First-principles data

Task: estimate the r2SCAN+rVV10 result for a single W adatom at an A step (with a square microfacet) of Zn(0001) (remark: this method missed its lab check on barriers; the adatom is metastable, as it's lower once it enters or rearranges the surface; the adatom is partly embedded, or the surface buckles under it; probably depends on the cell's size).
Answer: energy barrier for hops parallel to the step, at its lower edge 1.105 eV